Simulation summary

Q: What does PBE0-D3(BJ) give for gaseous Ir(acac)(cod) (acac: acetylacetonate, cod: 1,5-cyclooctadiene)?
A: The total dipole moment is 1.96 D, the E_HOMO is -5.60 eV, the computed HOMO–LUMO energy gap is 4.29 eV, the zero-point energy (ZPE) is 780.5 kJ mol⁻¹ and the standard molar entropy S°_m(298 K) is 527 J/(mol K).

Q: What does r2SCAN + harmonic transition-state theory give for an As dangling bond (backed by one As, one Ga and one In) near the interface of Al2O3 on As-terminated In0.5Ga0.5As(001) (1.3 Å into the In0.5Ga0.5As from interface 1, the upper As-terminated (001) face of In0.5Ga0.5As against Al2O3, total charge 0, reaction: As-H + H2O → As-OH + H2) (remark: one path at one site in one model; an end point may not be fully relaxed; more than one step, with one saddle converged; only H's modes are counted; no tunnelling; not checked against measurements)?
A: The KIE (k_H/k_D) of the forward reaction at 125 °C is 3.7 and the KIE (k_H/k_D) of the forward reaction at 400 °C is 2.2.

Q: What does DD-r2SCAN give for a substitutional Os impurity at the Al site in corundum (Al2O3) (net magnetization 2 μB (q = +1), 1 μB (q = 0))?
A: The (0/+) level relative to the valence band maximum is 4.50 eV and the (0/+) level's depth below the conduction band minimum is 5.65 eV.

Q: What does HSE06 ΔSCF on r2SCAN geometries give for an O atom (neighbours Ga at 1.83 Å (which has 4 O), In at 2.11 Å (5 O), In at 2.14 Å (5 O)) in amorphous 4:2:3 indium-gallium-zinc oxide (no defects, quench #2) (remark: not checked against measurements; a learned potential made the glass)?
A: The core-electron binding energy shift ΔCEBE of O 1s from the O mean in the defect-free film is -0.27 eV.

Task: estimate the HSE06 on r2SCAN geometries result for an O atom (neighbours Ga at 1.90 Å (which has 4 O), In at 2.12 Å (5 O), In at 2.30 Å (5 O), In at 2.59 Å (6 O); 3.93 Å from the defect) at an O vacancy (charge +2; the missing O was bonded to 1 In, 1 Ga and 1 Zn; nearest metals In at 2.2 Å, Ga at 2.4 Å, Zn at 2.7 Å, Zn at 2.8 Å and In at 3.2 Å) in amorphous form of InGaZnO4 (remark: such values missed their lab check; a learned potential made the glass; the sign means little, as η is near 1).
Answer: NQCC C_Q for ¹⁷O 3.69 MHz and η_Q 0.83

Task: estimate the r2SCAN ΔSCF on r2SCAN+rVV10 geometries result for a Hf atom (in Cl2Hf; bonded to 2 Cl, and to 3 N of the surface) of reacted HfCl4 (split into Cl2Hf (on N and Si) and 2 × Cl (on Si)) on bare β-Si3N4(10-10) (coverage 0.76 per nm²) (remark: not checked against measurements; other products may be lower; less sure, as electrons probably drifted into a level that the hole pulls down; less sure for a transition metal in a compound).
Answer: Hf 4f7/2 BE shift from Hf with 4 bonded Cl neighbors in HfCl4 vapor -1.35 eV and final-state effect on the Hf 4f7/2 core-electron binding energy shift from Hf bonded to 4 Cl in gaseous HfCl4 -1.55 eV

Q: What does ωB97M(2)//PBE0-D3(BJ) give for the gas-phase reaction [BiF3]2 → 2 BiF3 (remark: not checked against measurements)?
A: The ΔH_298K of dissociation is 76.7 kJ mol⁻¹.

Q: What does binary-encounter-Bethe (BEB) theory on Hartree-Fock orbitals with an ωB97M-V threshold give for gaseous WCl3Br (name: bromotrichlorotungsten) (remark: not checked against measurements; Hartree-Fock's electronic state may differ from DFT's)?
A: The total electron-impact ionization cross section at 10 eV is 0.282 Å², the total electron-impact ionization cross section at 12 eV is 0.632 Å², the total electron-impact ionization cross section at 15 eV is 2.15 Å², the total electron-impact ionization cross section at 20 eV is 6.42 Å², the total electron-impact ionization cross section at 30 eV is 11.9 Å² and the total electron-impact ionization cross section at 50 eV is 16.1 Å².

Task: estimate the PBEsol (partly with r2SCAN force constants) + T-matrix and Boltzmann transport result for Y on Ge's site in rutile GeO2 (P42/mnm) (charge -1, no free-carrier scattering, 1e20 defects/cm³, averaged over directions) (remark: the same calculation in r2SCAN missed its lab check on dopants that give free carriers; the defect's scattering is probably a little low; rough, as an atom is too loosely held to be harmonic).
Answer: k_L (T = 200 K) 53.4 W m⁻¹ K⁻¹, k_L (T = 400 K) 26.0 W m⁻¹ K⁻¹ and k_L (T = 600 K) 17.3 W m⁻¹ K⁻¹

Q: What does r2SCAN+rVV10 give for Ca in place of Al at the 180° domain wall on (21-30) in wurtzite AlN (an IDB* with a kink every 2½ cells, whose step moves those kinks, charge -1, one defect per 82 Å² of wall) (remark: not checked against measurements; uncorrected for its images' field, which can attract the wall)?
A: The E_bind (defect–wall, positive when attractive) is 0.132 eV and the absolute value of the defect energy difference between the two domains is 0.000 eV.

Task: estimate the r2SCAN+rVV10 result for the reaction Si-C + HF → Si-F + H-C of one molecule with one Si-C bond in non-crystalline SiBCN with 8 atom % H (represented by Si28B24N54C8H10) (product configuration for a single 1.98 Å bond chosen for a low saddle-point energy, initial neighbours 3 N and 1 C for the attacked Si, 1 B and 3 Si for the leaving C, angles to the bond at the latter 97°, 102° and 136°) (remark: the glass is a bond-switching model; other bonds change too; the molecule splits at another bond first).
Answer: Bader atomic charge Q of the attacked silicon centre 3.09 e, net atomic charge of the leaving C from Bader analysis -2.06 e, partial charge (Bader) on the molecule's F -0.92 e and net Bader charge on the transferring H -0.04 e

Q: What does RPBE give for near-interfacial V_O in an amorphous HfO2/In2O3 bilayer, both layers amorphous (6.5 Å into the amorphous In2O3 from interface 2, total charge 0, reaction: the O vacancy + H2 → 2 H on its cations) (remark: one path at one site in one model; not checked against measurements)?
A: The E_a,fwd is 0.58 eV, the energy of the transition state relative to the final state is 0.49 eV and the reaction energy, ΔE is 0.09 eV.